DFT results

- the transition state for diffusion of Cl into the Si-terminated IrSi(011) surface, axes b < a < c, 1.3 Cl atoms/nm², between its most stable site up to 2.15 Å deep and that 2.15 to 4.3 Å deep: rev-vdW-DF2 (remark: a whole plane shifted sideways, so it may depend on the slab's size; the saddle leads to a state with a displaced host atom) Δr$_{max}$ (host atoms) 1.07 Å, host-lattice strain energy 4.75 eV
- amorphous In-Ga oxide (In:Ga = 1:1), O atom (bonded to 4 In at 2.10 to 2.59 Å), defect-free, quenched sample 5: r2SCAN with semicore states (remark: such values missed their lab check; a learned potential made the glass) ¹⁷O QCC (C_Q) 4.53 MHz
- monoclinic zirconia, $\mathrm{C_{O}}$, oxygen site having 3 zirconium neighbours, mean distance 2.09 Å, excess of spin-up over spin-down worth 0 μB at charge +6 and 1 μB at charge +5: r2SCAN + one-dimensional multiphonon theory with HSE06 coupling (remark: it has rearranged away from the named sites; one charge is never the lowest (negative U); an unsure charge correction; from an extrapolated curve; other routes probably dominate; near or past the s-wave limit, so it only shows fast capture; such values missed their lab check badly, and real capture can be far faster) σ$_{n}$ (direct multiphonon, 300 K, q = +6) 3.3e-13 cm²
- In-Ga-O in the amorphous phase (In:Ga at. ratio 1:5), Ga atom (bonded to 4 O; 2.61 Å from the defect) at an O vacancy holding one H (charge -1; as H on metal; the missing O was bonded to 1 In and 2 Ga; nearest metals Ga at 1.7 Å, In at 1.8 Å, Ga at 2.2 Å, Ga at 3.2 Å and Ga at 3.3 Å): HSE06 on r2SCAN geometries (remark: such values missed their lab check; a learned potential made the glass; metals trap two of the electrons, and in HSE06 such forms are almost never as stable as charge +1; the sign means little, as η is near 1) C_Q(⁷¹Ga) -11.5 MHz
- tetragonal strontium titanate, $\mathrm{Cr_{Ti}}$, charge 0, spin 1, about C1 symmetry, nucleus: O with 1 Ti at 1.92 Å, 1 Cr at 1.96 Å and 2 Sr at 2.68 to 2.69 Å, 1.96 Å from the atom with the most spin: DD-PBE0 on HSE06 geometries (remark: some of the distortion may be the host's own) isotropic hyperfine interaction with the oxygen-17 nucleus 1.51 MHz, A$_{dip}$(¹⁷O) (A∥ = A$_{iso}$ + 2A_dip) 1.93 MHz, oxygen-17 quadrupole coupling constant (QCC) -2.90 MHz, ∫(ρ↑ − ρ↓) dV over the atom's Voronoi cell 0.032 electrons
- diamond cubic Si in Fd-3m, C on Si's site next to In on Si's site, charge 0, spin 1/2, about Cs symmetry, nucleus: Si with 4 Si at 2.34 to 2.36 Å, 2.34 Å from the atom with the most spin, mean of 2 alike: DD-PBE0 on HSE06 geometries (remark: the cell is far too small for this state; the isotropic part lacks core polarization) ²⁹Si isotropic hyperfine coupling constant -1.44 MHz, axial component b of the ²⁹Si hyperfine tensor (A∥ = a + 2b) -3.49 MHz
- CHCOH(a) → CHCO(a) + H(a) on RuAl(110)-Al/Ru: RPBE//rev-vdW-DF2 (remark: not checked against measurements) reaction energy with each species adsorbed separately -0.28 eV
- the reaction Ru(Me-amd)2(CO)2* → Ru(Me-amd)(CO)2* + Me-amd* on Ru(10-15) precovered with 23.6 B per nm², 1.69 nm² cell, Me-amd: N,N'-dimethylacetamidinate: optB88-vdW//rev-vdW-DF2 (remark: the same calculation in rev-vdW-DF2 missed its lab check on clean surfaces' barriers; the search may have missed a lower arrangement of the layer; the barrier may be too low, as DFT didn't follow the whole path) activation energy (E$_{a}$) relative to the adsorbed reactant state 1.40 eV, activation energy of the reverse reaction from the separately adsorbed products 5.49 eV, transition-state energy referenced to the vapor-phase reactant -2.32 eV
- porous organosilicate glass (SiCOH) with two methyl groups to three Si (modelled as Si27C18O45H54), reaction Si-CH3 + HBr → Si-Br + CH4 of one molecule with one Si-CH3 bond, at one 1.84 Å bond picked for a low transition state, with the attacked Si bonded to 3 O and 1 C, and the leaving C to 3 H and 1 Si at angles of 111°, 111° and 111° to the bond, at the transition state: r2SCAN+rVV10 (remark: the glass is a bond-switching model) imaginary wavenumber ν̃‡ with the spectator glass atoms fixed 160 cm^-1, interatomic distance from the attacked Si center to the leaving-group C 2.34 Å, Si···Br separation of the attacked centre and the guest molecule's Br 3.00 Å, r(Br_mol···H_transferred) 2.16 Å, separation between the departing carbon and the hydrogen being transferred 1.17 Å
- m-HfO$_{2}$(010) clad between Mo(110) electrode layers, O atom (bonded to 3 Hf at 2.06 to 2.08 Å; 2.5 Å from the defect's centre; 3.5 Å into the monoclinic HfO2(010) from the electrode's outer plane) at an O vacancy (4.0 Å into the monoclinic HfO2(010) from the electrode's outer plane) in a stack: PBEsol ΔSCF on r2SCAN geometries (remark: atoms' shifts narrowly missed their lab check; one small model of the interface; the oxide's binding energies are probably too high) O 1s core-electron binding energy (CEBE) from the Fermi level, with one-line calibration to experiment 531.03 eV
- AlH$_{2}$I(a) → AlH$_{2}$(a) + I(a) on the Al-terminated (10$\bar{1}$1) face of Ni$_{2}$Al$_{3}$: harmonic transition-state theory on rev-vdW-DF2 (remark: this method missed its lab check on barriers) decadic logarithm of the forward rate coefficient in s⁻¹ at 200 °C 10.5, decadic logarithm of the forward rate coefficient in s⁻¹ at 300 °C 10.9, decadic logarithm of the forward rate coefficient in s⁻¹ at 400 °C 11.2, 300 °C reverse rate constant per site at unit coverages, log10(k/s⁻¹) 9.2, log10 of the reaction probability per incident gas molecule at 300 °C 0.0
- V_S–F pair near the amorphous HfO$_{2}$/1L WS$_{2}$ heterointerface, 1.5 Å from interface 1 in monolayer WS$_{2}$: r2SCAN+rVV10 (remark: one site in one model; not checked against measurements) passivation reaction energy (negative if exothermic) exchanging atoms with F$_{2}$ molecules at a Fermi level at mid-gap of monolayer WS$_{2}$ -3.62 eV, passivation reaction energy (negative if exothermic) from HF, releasing 1/2 H2 (Fermi level at mid-gap of monolayer WS2) -0.80 eV
- buckled-dimer Si$_{0.5}$Ge$_{0.5}$(100)p(2×2) surface without adsorbates, C atom (in C8H13Pt; bonded to H, 2 C and Pt) of reacted Pt(MeCp)Me3 (split into C8H13Pt (on Ge and Si) and CH3 (on Si)), areal coverage of 0.82 per square nanometer: r2SCAN+rVV10 (remark: one random arrangement of the alloy; other products may be lower) length of the C–H bond 1.09 Å, min. C-C bond distance 1.41 Å, maximum bond distance r$_{max}$(C–C) 1.50 Å, length of the C–Pt bond 2.29 Å, vertical offset Δz from the highest non-H atom of the pre-adsorption surface 1.4 Å
- anatase TiO$_{2}$(001) covered with terminal (on-top) OH at 4.7 per nm², band of the O-H stretch of OH bonded to Ti (one mode per cell), 1.3 nm² surface cell: r2SCAN+rVV10 (remark: such values missed their lab check in r2SCAN+rVV10; the real surface's full reconstruction is left out) band position (harmonic approximation) 3787 cm^-1, anharmonicity-corrected wavenumber (Morse model) 3602 cm^-1, harmonic wavenumber after deuteration (H → D) 2756 cm^-1
- gaseous RhCp(vtms), name: (cyclopentadienyl)(vinyltrimethylsilane)rhodium: B2GP-PLYP-D3(BJ)//ωB97X-D3(BJ) (remark: not checked against measurements) ionization energy without geometry relaxation 6.62 eV, adiabatic ionization energy (AIE) 6.38 eV, adiabatic electron affinity (anion optimises to a rearranged structure) 0.88 eV, VDE (rearranged anion) 1.70 eV
- amorphous oxide with a metal composition of In:Ga:Zn = 2:1:1, O atom (of those within 4 Å) whose 1s level changes most at an O vacancy (charge +2): LAK on r2SCAN geometries (remark: such values missed their lab check; a learned potential made the glass; some sites aren't minima in HSE06; some sites include a lasting rearrangement of the glass) average magnitude of C_Q = e²qQ/h for ¹⁷O over the 3 sites with a bonding environment of 3 In and 1 Ga 3.41 MHz, size of the quadrupole coupling C_Q of ¹⁷O, mean over the 6 sites where it's bonded to 1 In, 1 Ga and 1 Zn 4.04 MHz